We ran PBE0-D3(BJ)/SMD//B3LYP-D4 on the cleavage of the Hf–O bond by H$_3$PO$_4$ in water for the Hf(OH)$_3$-OHf(OH)$_3$ cluster model of HfO$_2$ (microsolvated by 3 extra waters, 1 mol/L etchant, metal binds the entering ligand first) (remark: this method missed its lab check; the metal has fewer neighbors than in many solids, so may react far more easily than its film; the metal may hold too few waters; ωB97M-V's barriers on metals are below measured ones; forms with a further bridge, which can be much lower, were left out) and found that its per-bond log10 TST rate (rate in s⁻¹) for 1 M etchant at T = 25 °C is 4.1.